{"formula": "cubic NbK3Te4 (411)", "sg": "I-43m", "xc": "r2SCAN+rVV10", "remark": "perhaps lowered by a distortion", "E_surf [J m-2]": 0.32}
{"formula": "Y3BiS6", "sg": "P21/m", "case": "(001) surface", "xc": "r2SCAN+rVV10", "E_surf [J m-2]": 0.70}
{"formula": "orthorhombic Bi2La4S9 (001)", "sg": "Pnma", "xc": "r2SCAN+rVV10", "E_surf [J m-2]": 0.81}
{"formula": "orthorhombic OsTi5 (010)", "sg": "Cmmm", "xc": "r2SCAN", "E_surf [J m-2]": 2.33}
{"formula": "cubic Sn7Ir3 (211)", "sg": "Im-3m", "xc": "r2SCAN", "E_surf [J m-2]": 0.74}
{"formula": "monoclinic ordered TiGe0.5Si0.5 (11-2)", "sg": "P21/m", "xc": "r2SCAN", "E_surf [J m-2]": 1.59}
{"formula": "orthorhombic lanthanum chromite (LaCrO3)", "sg": "Pnma", "case": "(001) surface", "xc": "r2SCAN", "E_surf [J m-2]": 1.60}
{"formula": "antipovite (Cu5O10P2)", "case": "(11-1) surface", "xc": "r2SCAN+U+rVV10", "E_surf [J m-2]": 1.07}
{"formula": "tetragonal RhFe2B2 (201)", "sg": "P4/mbm", "xc": "r2SCAN", "E_surf [J m-2]": 2.10}
{"formula": "orthorhombic KGdCO3F2 (012)", "sg": "Fddd", "xc": "r2SCAN", "E_surf [J m-2]": 0.42}
{"formula": "hexagonal Pb3BaO4 (10-12)", "sg": "P-62c", "xc": "r2SCAN+rVV10", "E_surf [J m-2]": 0.72}
{"formula": "tetragonal AlLiGeS4 (101)", "sg": "I-4", "xc": "r2SCAN+rVV10", "remark": "may be polar", "E_surf [J m-2]": 0.73}
{"formula": "tetragonal Ta6Rb8O19 (001)", "sg": "I4/m", "xc": "r2SCAN", "E_surf [J m-2]": 0.42}
{"formula": "rhombohedral NiMn3Zr2 (10-11)", "sg": "R-3m", "xc": "r2SCAN", "E_surf [J m-2]": 1.91}
{"formula": "Bi24PdSb7S48", "sg": "P1", "case": "(2-12) surface", "xc": "r2SCAN+rVV10", "E_surf [J m-2]": 0.36}
{"formula": "Zn2SnSiN4", "sg": "Pc", "case": "(100) surface", "xc": "r2SCAN", "E_surf [J m-2]": 1.88}
{"formula": "orthorhombic Co2NbY2 (112)", "sg": "Immm", "xc": "r2SCAN", "E_surf [J m-2]": 1.52}
{"formula": "cubic Pd3YS4 (110)", "sg": "Pm-3n", "xc": "r2SCAN+rVV10", "E_surf [J m-2]": 1.09}
{"formula": "trigonal V3K3O8 (01-12)", "sg": "P-3m1", "xc": "r2SCAN+rVV10", "E_surf [J m-2]": 0.64}
{"formula": "trigonal ZrMnI6 (2-1-12)", "sg": "P-31c", "xc": "r2SCAN+rVV10", "E_surf [J m-2]": 0.22}
{"formula": "orthorhombic In2CuSc (130)", "sg": "Cmcm", "xc": "r2SCAN+rVV10", "E_surf [J m-2]": 1.10}
{"formula": "orthorhombic sodium niobate (NaNbO3)", "sg": "Pmc21", "case": "(100) surface", "xc": "r2SCAN", "E_surf [J m-2]": 0.85}
{"formula": "Ga2VO4", "sg": "Imma", "case": "(011) surface", "xc": "r2SCAN+U+rVV10", "E_surf [J m-2]": 1.21}
{"formula": "rhombohedral SnLa3O6 (0001)", "sg": "R-3", "xc": "r2SCAN", "E_surf [J m-2]": 0.55}
{"formula": "rhombohedral AgPd4 (0001)", "sg": "R-3m", "xc": "r2SCAN", "E_surf [J m-2]": 1.30}
{"formula": "body-centered cubic silver phosphate (110)", "xc": "r2SCAN", "E_surf [J m-2]": 0.46}
{"formula": "tetragonal PdRh3 (101)", "sg": "P4/mmm", "xc": "r2SCAN", "E_surf [J m-2]": 2.31}
{"formula": "InBF4", "sg": "Pnma", "case": "(101) surface", "xc": "r2SCAN", "remark": "perhaps lowered by a distortion", "E_surf [J m-2]": 0.08}
{"formula": "NaSrAs", "sg": "P-62m", "case": "(11-22) surface", "xc": "r2SCAN", "remark": "perhaps lowered by a distortion", "E_surf [J m-2]": 0.73}
{"formula": "YBi12O20", "sg": "I23", "case": "(111) surface", "xc": "r2SCAN", "E_surf [J m-2]": 0.35}
{"formula": "FeB-type YPt", "sg": "Pnma", "case": "(210) surface", "xc": "r2SCAN", "E_surf [J m-2]": 1.15}
{"formula": "orthorhombic AlSr2Ge3 (001)", "sg": "Pnma", "xc": "r2SCAN", "E_surf [J m-2]": 0.76}